Simulation summary

r²SCAN predicts that an N vacancy near the interface of SiO2 on Si3N4 (model 2) (a-Si3N4 side, 2.2 Å from interface 2, site with 3 Si nearest neighbors) (remark: one site in one model; a metastable level in HSE06; not converged with the cell's size; the same calculation in HSE06 missed its lab check) has a transition level above valence band of amorphous Si3N4 (+3/+2) of 1.77 eV.